Crystal & Space group & Method & Result \\
\hline
CaCu3Si2Ge2O12 & C2/m & B3LYP & transverse wave speed cT in a polycrystalline solid 5.163 km/s; Debye temperature derived from elastic moduli 816.7 K \\
Pd2Cu2Ag3 & Cm & PET-OMat-S (machine-learned potential) & transverse wave speed cT in a polycrystalline solid 1.805 km/s; Debye temperature derived from elastic moduli 243.7 K \\
Zn4Ga6Al5In & C2/m & MACE-MPA-0 (machine-learned potential) & transverse wave speed cT in a polycrystalline solid 1.135 km/s; Debye temperature derived from elastic moduli 147.9 K \\
Ir4CuAuZn6 & C2/m & PET-OMAD-S (machine-learned potential) & transverse wave speed cT in a polycrystalline solid 2.167 km/s; Debye temperature derived from elastic moduli 304.2 K \\
Pd6Ni2AgSn3 & C2/m & SevenNet-l3i5 (machine-learned potential) & transverse wave speed cT in a polycrystalline solid 2.013 km/s; Debye temperature derived from elastic moduli 267.0 K \\
MgBeSi2As2P2 & C2 & DFT-PBEsol & transverse wave speed cT in a polycrystalline solid 3.636 km/s; Debye temperature derived from elastic moduli 445.3 K; reciprocal of the direction-averaged inverse hole effective mass 0.298 m_0 \\
V4MnMo3 & Im-3m & PET-OMat-S (machine-learned potential) & transverse wave speed cT in a polycrystalline solid 2.844 km/s; Debye temperature derived from elastic moduli 396.6 K \\
Hf2Bi3Sb3 & Cm & DFT-HSE06 & transverse wave speed cT in a polycrystalline solid 1.950 km/s; Debye temperature derived from elastic moduli 217.8 K \\
Zr5TiBSb2 & Amm2 & PET-OMat-S (machine-learned potential) & transverse wave speed cT in a polycrystalline solid 3.068 km/s; Debye temperature derived from elastic moduli 373.6 K \\
Hf5ZrC2P2 & Amm2 & PET-OMAD-S (machine-learned potential) & transverse wave speed cT in a polycrystalline solid 3.039 km/s; Debye temperature derived from elastic moduli 401.1 K \\
Fe4CoAl & P4/mmm & DFT-PBEsol & transverse wave speed cT in a polycrystalline solid 3.784 km/s; Debye temperature derived from elastic moduli 562.2 K \\
Al4SnSiSe2 & I-4 & WC & transverse wave speed cT in a polycrystalline solid 2.815 km/s; Debye temperature derived from elastic moduli 318.1 K \\
FeRu2B3 & R32 & PET-OMat-S (machine-learned potential) & transverse wave speed cT in a polycrystalline solid 4.455 km/s; Debye temperature derived from elastic moduli 694.9 K \\
Ba3Ag2Au2In2 & Cm & PET-MAD-S 1.6 (machine-learned potential) & transverse wave speed cT in a polycrystalline solid 1.424 km/s; Debye temperature derived from elastic moduli 153.4 K \\
Zr4Ir4Si3Ge & Pm & SevenNet-0 (machine-learned potential) & transverse wave speed cT in a polycrystalline solid 1.989 km/s; Debye temperature derived from elastic moduli 262.6 K \\
CaMg3Nb2N6 & P1 & SevenNet-0 (machine-learned potential) & transverse wave speed cT in a polycrystalline solid 3.614 km/s; Debye temperature derived from elastic moduli 507.1 K \\